Calculated properties

Si(111), with one H on each top Si atom, after replacing 5.2 H per nm² by F, removal of one surface atom as SiF2(g), 1.15 nm² cell; RPBE//r2SCAN+rVV10 (remark: not checked against measurements; an upper bound); E_rem, lowest value among the sites found, any ligands sourced from the surface: 4.13 eV
initially bare Cu(111), after adsorbing 9.1 O per nm², removal of one surface atom as Cu(g), 0.66 nm² cell; r2SCAN+rVV10 (remark: not checked against measurements; a rebuilt layer, which a real surface needn't reach; an upper bound); E_rem, lowest value among the sites found, any ligands sourced from the surface: 4.29 eV